DFT results

## Pd6CuBi (P4/mmm)
DFT-LDA results
density of states within about 0.4 eV of the Fermi energy: 0.911 states/eV per atom

## Cd3Hg4Te7 (Cm, #8), Ag_Hg defect (site 2 of 4), 1 in every 8 substituted
DFT (PBEsol) results
calculated ε(lowest unoccupied) − ε(highest occupied): 0.000 eV

## TaMoTe4, I substituting for Te (site 2 of 4) in a sheet, 1 in 24
HSEsol results
remark: doubtful
work function φ: 5.11 eV

## In2Sb4Te9 (Cm, #8), 2D slab, 1L nanosheet
vdW-DF results
orientationally averaged effective hole mass (harmonic average): 0.306 m₀

## MgCd3Zn2Te6 (Cm, #8)
MACE-MPA-0 (machine-learned potential) results
modulus of rigidity (Hill average): 14.00 GPa
aggregate Young's modulus Y (VRH): 37.30 GPa
maximum zone-centre vibrational frequency of the computational cell: 231.6 cm-1
Poisson's ratio νH in the Hill approximation: 0.333
vL (polycrystal): 3.305 km s⁻¹
polycrystalline transverse sound velocity: 1.656 km s⁻¹

## NaCl-type InTe, Be_In defect, 1 in every 16 substituted
DFT (PBEsol) results
substitutional energy: 0.99 eV

## Cs3CdBr5 (I4/mcm), Ga substituting for Cd, 1 in 4
MACE-MPA-0 (machine-learned potential) results
substitutional energy: 0.96 eV

## U2Ru2Sn (P4/mbm, #127), Bi_Sn defect, 1 in every 6 substituted
LDA+SOC results
remark: doubtful: it includes the strain energy of another functional's geometry
substitutional energy: 0.61 eV

## WTiO4 (Pmc2_1, #26), F_O defect (next to 2 W), 1 in every 16 substituted
PBEsol+DMFT results
largest long-lived d-shell local moment in the paramagnetic state: 0.068 μ_B
instantaneous d-shell moment (maximum over sites): 1.249 μ_B

## CaRh2Ge2 (100) surface (P4/nmm, #129), 4.2-Å-thick slab
SOGGA results
work function φ: 3.94 eV

## UNI (P4/nmm, #129), 2D slab, 1L nanosheet
BEEF-vdW results
formation energy from the elements: -1.45 eV/atom

## Ti4MoC5 (R-3m), N substituting for C (site 1 of 3), 1 in 20
MACE-MPA-0 (machine-learned potential) results
substitutional energy: -2.00 eV

## Cu2ZnO4 (C2/c, #15), Zn_Cu^{0} defect, 28-atom host supercell, chemical potentials taken from the elemental phases
r2SCAN meta-GGA results
defect formation enthalpy ΔHf: -0.26 eV

## In2GaP2As (Cm, #8)
SCAN+rVV10 results
conduction-band effective mass: 0.05 m₀

## Nb6VPt (100) surface (I4/mmm, #139), 4.6-Å-thick slab
DFT (PBEsol) results
work function φ: 4.38 eV

## RuIrCu (110) surface (P4/nmm, #129), 7.6-Å-thick slab
DFT (PBEsol) results
calculated band gap Eg: 0.00 eV